Computed values

Formula, Symmetry, System, Method, Remark, Result
CaCu5, P6/mmm, -, PBEsol, -, density of states N(E) averaged over approximately EF ± 0.4 eV 0.398 states/eV per atom
Hf2CSn MAX phase, P63/mmc, "neutral Sn vacancy, 32-atom cell", PBEsol, -, density of states N(E) averaged over approximately EF ± 0.4 eV 0.419 states/eV per atom
RuNiCo₂Si₈, "Fmmm, orthorhombic", "neutral Ru interstitial, 24-site supercell", LDA, -, density of states N(E) averaged over approximately EF ± 0.4 eV 0.347 states/eV per atom
Ag, Fm-3m, -, LDA, -, density of states N(E) averaged over approximately EF ± 0.4 eV 0.292 states/eV per atom
Al₅CuMoW, "P4/mmm, tetragonal", "Ge dopant on an Al site (next to 6 Al, 2 Cu, 2 Mo and 2 W), x_Ge = 5%", PBE, -, density of states N(E) averaged over approximately EF ± 0.4 eV 0.205 states/eV per atom
dipalladium silicide, "Fm-3m, cubic", -, PBE, "doubtful: the average over energy may be far from the value at the Fermi level itself, and can even change the other way", density of states N(E) averaged over approximately EF ± 0.4 eV 0.453 states/eV per atom
MoTiS₄, "P-6m2, hexagonal", "P dopant on a S site (next to 3 Mo), on 1 of 16 sublattice sites", r2SCAN+D3(BJ), -, density of states N(E) averaged over approximately EF ± 0.4 eV 0.324 states/eV per atom
TaNb3N4, P-6m2, "V substituting for Nb (site 2 of 2), 1 in 12", PBE, -, density of states N(E) averaged over approximately EF ± 0.4 eV 0.120 states/eV per atom
Ti₅HfC₃N₃, "Pm, monoclinic", -, PBE, -, density of states N(E) averaged over approximately EF ± 0.4 eV 0.318 states/eV per atom
Pt₂Th, "Fd-3m, cubic", "Lu dopant on a Th site, on 1 of 8 sublattice sites", r2SCAN, -, density of states N(E) averaged over approximately EF ± 0.4 eV 0.614 states/eV per atom
AuBe5-type Ni₅Zr, "F-43m, cubic", "Pd dopant on a Ni site (6-fold site), x_Pd = 5%", PBE, doubtful, density of states N(E) averaged over approximately EF ± 0.4 eV 1.124 states/eV per atom; spin polarization near the Fermi level -20.08 %; total magnetic moment per cell 2.382 μB
Ir₃ThB₂, "P6/mmm, hexagonal", "Pd dopant on an Ir site, on 1 of 18 sublattice sites", r2SCAN, -, density of states N(E) averaged over approximately EF ± 0.4 eV 0.353 states/eV per atom
Nb₃TaS₄Se₄, "P3m1, trigonal", -, optB88-vdW, doubtful, density of states N(E) averaged over approximately EF ± 0.4 eV 0.688 states/eV per atom
tungsten hemiboride, "I4/mcm, tetragonal", "neutral interstitial H atom, 24-site supercell", TPSS, -, density of states N(E) averaged over approximately EF ± 0.4 eV 0.520 states/eV per atom
WNbS₃Te, "P3m1, trigonal", "Sb dopant on a Nb site, on 1 of 4 sublattice sites", PBE+D3(BJ), doubtful, density of states N(E) averaged over approximately EF ± 0.4 eV 0.361 states/eV per atom
TaW3Se4Te4, P3m1, -, optB88-vdW, -, density of states N(E) averaged over approximately EF ± 0.4 eV 0.219 states/eV per atom
AlMgSi₄, "P2/m, monoclinic", -, PBEsol, doubtful, density of states N(E) averaged over approximately EF ± 0.4 eV 0.243 states/eV per atom; ΔH_mix relative to MgSi₂ (R-3m) and AlSi₂ (R-3m) 11.62 meV atom⁻¹
TaNbC2, P4/mmm, "Ti substituting for Nb, 1 in 8", rev-vdW-DF2, -, density of states N(E) averaged over approximately EF ± 0.4 eV 0.344 states/eV per atom
Si₃C₂Ge, "Imm2, orthorhombic", "N dopant on a C site, x_N = 25%", PBEsol, -, density of states N(E) averaged over approximately EF ± 0.4 eV 0.159 states/eV per atom
Ba₆LiNaN₂, "P-6m2, hexagonal", "neutral Ba interstitial, 30-site supercell", WC, -, density of states N(E) averaged over approximately EF ± 0.4 eV 0.717 states/eV per atom
Nb2WCrN2, P4mm, "neutral Nb vacancy (site 2 of 2), 24-atom cell", r2SCAN, -, density of states N(E) averaged over approximately EF ± 0.4 eV 0.390 states/eV per atom
cubic rhenium(VI) oxide, -, "neutral Re vacancy, 32-site supercell", PBE, doubtful, density of states N(E) averaged over approximately EF ± 0.4 eV 0.284 states/eV per atom
Ti₂CuS₄, "I4₁/amd, tetragonal", "Pt dopant on a Ti site, on 1 of 8 sublattice sites", GFN1-xTB (tight binding), -, density of states N(E) averaged over approximately EF ± 0.4 eV 0.926 states/eV per atom
WGeSi, I4mm, "Sb substituting for Ge, 1 in 9", r2SCAN, -, density of states N(E) averaged over approximately EF ± 0.4 eV 0.170 states/eV per atom